Simulation summary

SrB6 (Pm-3m) by G0W0@HSE06 with spin-orbit coupling → E_inv (G0W0, negative for inverted bands) 0.84 eV, classification margin from one-shot GW 0.84 eV
Ge3Se2S (C2/m) by G0W0@HSE06 with spin-orbit coupling → E_inv (G0W0, negative for inverted bands) 0.14 eV, classification margin from one-shot GW 0.14 eV